an O vacancy with added NH near the interface of SiO2 on the polar faces of 4H-SiC (model 3) (0.8 Å inside the amorphous SiO2 layer from interface 1, which it forms with the Si face ((0001)) of 4H-SiC) was studied in TASK (remark: one site in one model; one charge is only metastable; the passivant doesn't stay bonded at the defect; the same calculation in HSE06 missed its lab check), where its ε(0/-2) − E_VBM, 4H-SiC equals 3.00 eV.

the loss of one H atom from adsorbed (CH3)3CNH2 to the Mo(110) surface, leaving CH3C(CH2)(CH3)NH2* and H*, at a C6H6 precoverage of 1.7 per nm² (slab cell with a surface area of 1.75 nm²) was studied in RPBE//rev-vdW-DF2 (remark: any barrier to entering the layer is left out), where its transition-state energy referenced to the vapor-phase reactant equals 0.98 eV.

a cluster of 2 Sn atoms on α-cristobalite SiO2(101) terminated by 2.4 OSi(CH3)3 and 2.4 OH groups per square nanometer (lowest-energy geometry found, no chemical reaction with the support) was studied in r²SCAN+rVV10 (remark: this method missed its lab check; an atom lies within the surface; may include a change of the surface itself; includes the cost of raising sunken adatoms to the surface), where its island binding energy per atom with respect to well-separated adatoms (> 0 if bound) equals 0.88 eV and its E_(N−1) + E_1 − E_N (adsorbed clusters and isolated adatom) equals 1.76 eV.

Within r²SCAN on r²SCAN+rVV10 geometries, intact adsorbed Al(OMe)3 on hydroxylated α-Al2O3(0001) surface with 15.3 bridging OH groups per nm² (surface concentration Γ = 0.73 nm⁻²) is found to have a ΔE_vac (adsorbate-covered minus adsorbate-free surface) of 0.18 eV.

Sc-vacancy-assisted migration of Sc-site Al in cubic Sc2O3 (path: the lowest for long-range travel, charge -3) was studied in DFT (r2SCAN) (remark: a rival form or path lies close; the pair may not be bound; not checked against measurements), where its volume of migration, defined as +∂E_m/∂p equals 0.3 Å^3, its minimum ∂E_m/∂ε_biax over orientations, (001) plane, tensile strain positive equals -117 meV/%, its strain derivative of the migration barrier for biaxial strain in the (001) plane (tensile positive), maximum over orientations equals 122 meV/%, its lower limit over orientations of the slope of hopping barrier versus tensile strain, uniaxial loading along [110] equals -90 meV/% and its max. dE_m/dε over orientations (uniaxial stress ∥ [110], tensile ε > 0) equals 82 meV/%.

Within r²SCAN ΔSCF on r²SCAN+rVV10 geometries, a Cl atom (bonded to Si, and to Ru of the surface; one of 2 alike) of intact adsorbed SiMeCl3 on bare (0001)-oriented ruthenium surface (surface concentration Γ = 0.99 nm⁻²) (remark: its lab check passed, but had no case like this; at best metastable, as a reacted form is lower) is found to have an E_B(Cl 2p3/2) (E_F = 0, calibrated to one experimental line) of 200.43 eV.

A Si atom (bonded to 3 H and N; Si-N 1.75 Å; one of 2 alike) of intact adsorbed trisilylamine on fluorinated m-HfO2(-111) at a coverage of 18.3 F atoms nm⁻² (surface concentration Γ = 0.76 nm⁻²) was studied in r²SCAN ΔSCF on r²SCAN+rVV10 geometries (remark: its lab check passed, but had no case like this; the surface is metastable, as it has a lower form; a bond of the surface opens), where its Si 2p3/2 binding energy (referenced to the vacuum level of the adsorbate-free surface, calibrated to one measured line) equals 106.72 eV.

N impurity replacing O at the 180° DW on (010) in the polar o-phase (Pca2_1) of HfO2 (with the tetragonal pattern kept and the polar layers in register, at +1% biaxial strain across the polar axis, charge -1, defect at (0.25, 0.75, 0.25) of the non-polar parent's cell, 3-fold O site, one defect per 53 Å² of wall) was studied in r²SCAN on r²SCAN+rVV10 geometries (remark: not checked against measurements; uncorrected for its images' field, which can attract the wall), where its defect–domain-wall binding energy (positive = attractive) equals 0.102 eV and its absolute value of the defect energy difference between the two domains equals 0.000 eV.

Within ωB97M-V//ωB97X-D3(BJ), the gas-phase dissociative electron attachment e⁻ + Co(CO)2(NO)(py) → Co(CO)2(NO)⁻ + pyridine (py: pyridine) (remark: not checked against measurements; spin-contaminated) is found to have a thermodynamic threshold energy at 0 K of -0.49 eV.

a free-standing (101) film of 8 cation layers cut from polar orthorhombic (Pca21) Hf0.5Zr0.5O2 (polar axis c, Hf and Zr in alternate planes, with 3 NH3 taken up on each face per 37 Å² cell) was studied in r²SCAN on r²SCAN+rVV10 geometries (remark: not checked against measurements; includes the effect of the field from its faces' net charge; it may have no barrier to the lower form; only metastable), where its slab energy in excess of the bulk crystal and free NH3 at 0 K, divided by the total area of both surfaces equals 0.611 J/m2 and its E_form from bulk monoclinic P21/c and free molecular NH3 at 0 K equals 230.0 meV per cation.

Ni_Al in luzonite Ga0.75Al0.25As (ordered phase of the alloy) was studied in hybrid DFT (HSE06) (remark: a charge may not be stable; this method missed its lab check), where its minimum stable charge state equals -2 e.

the dissociation of adsorbed SiH3CH3 into adsorbed CH3 and SiH3 on Si-terminated TaSi2(10-12) with 6.5 preadsorbed I atoms per nm² (slab cell with a surface area of 1.53 nm²) was studied in RPBE//rev-vdW-DF2 (remark: the surface itself rearranges; the layer rearranges into a higher form than its reference, and a lower one may exist; an adsorbed state may be short-lived; the barrier may be far too high, as the path may not begin at the reactant's lowest pose; the search may have missed a lower arrangement of the layer; only an estimate, as no saddle converged), where its E_a,rev (from separately adsorbed products) equals 0.47 eV.

An O atom (bonded to 1 In and 2 Ga at 1.87 to 2.17 Å) in non-crystalline In-Ga oxide of metal composition In:Ga = 1:2 (melt-quench model no. 8, without defects) was studied in DFT (r2SCAN) (remark: such values missed their lab check; a learned potential made the glass), where its NQCC C_Q for ¹⁷O equals 3.65 MHz and its EFG asymmetry parameter η equals 0.40.

An Al atom (bonded to 5 O at 1.74 to 2.03 Å; 3.8 Å from the defect's centre; 1.4 Å into the amorphous Al2O3 from the interface) at an O vacancy with 2 N in place of 2 O beside it (charge +4; 0.9 Å into the amorphous Al2O3 from the interface) in a stack of amorphous Al2O3 on cubic bixbyite In2O3(001) was studied in r²SCAN ΔSCF on HSE06 geometries (remark: atoms' shifts narrowly missed their lab check; one small model of the interface; includes a wider rearrangement of the stack; atoms move off their sites; the frozen core made Al's shifts 12% off in test molecules), where its Al 2p BE shift (reference: mean peak position inside the amorphous Al2O3, defect absent) equals 0.20 eV.

Within HSE06 on r²SCAN geometries, InGaZnO4 (R3m) with Mn on 11.1% of the Zn sites (1.4×10²¹ cm⁻³) (crystal with Ga and Zn in separate layers, periodic array of neutral dopants, at the undoped r2SCAN lattice, no spin-orbit coupling) (remark: not checked against measurements; the valence band edge is ill-defined) is found to have a calculated ⟨E⟩ of the 3rd-lowest majority-spin impurity band in the gap w.r.t. the valence band top of 1.43 eV, a calculated bottom of the third-lowest majority-spin impurity band in the gap (above the valence band edge) of 1.42 eV, a calculated top of the third-lowest majority-spin impurity band in the gap (above the valence band edge) of 1.46 eV, a filling of the third-lowest majority-spin impurity band in the gap of 100 %, a share on Mn of the third-lowest majority-spin impurity band in the gap of 62 % and a share on Mn's neighbors of the third-lowest majority-spin impurity band in the gap of 22 %.

Within r²SCAN on rescaled PBEsol geometries, a freestanding [110]-oriented nanowire, 0.87 nm in diameter, of Ni (Fm-3m) (temperature 300 K, axial current flow, 14 atoms in the 1D unit cell) (remark: not checked against measurements) is found to have a ballistic conductance of 13.0 G₀, a Sharvin conductance per unit cross section G_Sh/A of 1.68 ×10¹⁵ S/m², a ballistic conductance per unit area normalised by its bulk value of 0.992, a σ/σ_bulk (same constant τ) of 1.08 and a ratio of majority-spin to total ballistic conductance of 38 %.